Computed values

* ZrS2 [No. 186], Cl-for-S substitution (Cl_S) (site 1 of 2), 1 out of 16: HSE06+D3(BJ) (remark: doubtful) total magnetization of the cell 0.500 μ_B, maximum atom-resolved spin moment 0.062 μ_B
* LaAlTa2O8 [No. 8], neutral O-site vacancy (V_O) (site 4 of 8), supercell of 48 atoms: DFT (r2SCAN) total magnetization of the cell 2 μ_B
* ordered Cd0.5Hg0.5S0.5Se0.5 [No. 8], As-for-S substitution (As_S) (site 1 of 4), 1 out of 8: hybrid DFT (HSE06) (remark: doubtful) total magnetization of the cell 0.000 μ_B, maximum atom-resolved spin moment 0.000 μ_B
* SrYAuSe3 [No. 63], P-for-Se substitution (P_Se) (6-fold site), 1 out of 18: DFT (r2SCAN) (remark: doubtful) total magnetization of the cell 0.000 μ_B, maximum atom-resolved spin moment 0.000 μ_B
* O1-NiO2 [No. 164], Cr-for-Ni substitution (Cr_Ni), 1 out of 9: DFT-LDA total magnetization of the cell 2 μ_B, maximum atom-resolved spin moment 1.885 μ_B
* ordered In0.25Ga0.75Te0.25Se0.75 [No. 156], Sb-for-Se substitution (Sb_Se) (site 2 of 3), 1 out of 12: HSE06+D3(BJ) (remark: doubtful) total magnetization of the cell 0.500 μ_B, maximum atom-resolved spin moment 0.171 μ_B
* Hf2ZrSiC4 [P3m1], In substituting for Si, 1 in 4: DFT (r2SCAN) total magnetization of the cell 0.922 μ_B, maximum atom-resolved spin moment 0.217 μ_B
* Na2LiIrCl6 [R3], Pb substituting for Na (site 1 of 2), 1 in 8: DFT-LDA total magnetization of the cell 0.997 μ_B, maximum atom-resolved spin moment 0.164 μ_B
* tetragonal LaVO4 [I41/amd], In substituting for V, 1 in 6: DFT (PBEsol) (remark: doubtful: the moment doesn't fit the electron count, so bands are partly filled on this k-mesh) total magnetization of the cell 0.660 μ_B, maximum atom-resolved spin moment 0.053 μ_B
* Ta2Fe6B [Fm-3m], neutral B vacancy, 36-atom cell: DFT (r2SCAN) (remark: doubtful) total magnetization of the cell 30.46 μ_B
* BaThP2O8 [No. 15], Sn-for-P substitution (Sn_P), 1 out of 8: DFT (PBEsol) total magnetization of the cell 1 μ_B, maximum atom-resolved spin moment 0.536 μ_B
* Sr6GeO8 [No. 225], In-for-Sr substitution (In_Sr), x_In = 8.33%: DFT (PBEsol) (remark: doubtful) total magnetization of the cell 0.108 μ_B, maximum atom-resolved spin moment 0.024 μ_B
* KGaCr2O8 [No. 12], neutral K self-interstitial (K_i), supercell of 36 atoms: DFT (PBEsol) total magnetization of the cell 1 μ_B
* Zn2TiO4 [No. 227], Li-for-Zn substitution (Li_Zn), 1 out of 8: r²SCAN+D3(BJ) (remark: doubtful: the moment doesn't fit the electron count, so bands are partly filled on this k-mesh) total magnetization of the cell 0.784 μ_B, maximum atom-resolved spin moment 0.056 μ_B
* layered LiRhO2 [No. 166], neutral Rh-site vacancy (V_Rh), supercell of 28 atoms: TPSS total magnetization of the cell 3 μ_B, maximum atom-resolved spin moment 0.296 μ_B
* RbKZnGe [No. 38], neutral Ge-site vacancy (V_Ge) (site 1 of 2), supercell of 32 atoms: DFT (r2SCAN) (remark: doubtful: the moment doesn't fit the electron count, so bands are partly filled on this k-mesh) total magnetization of the cell 1 μ_B, maximum atom-resolved spin moment 0.045 μ_B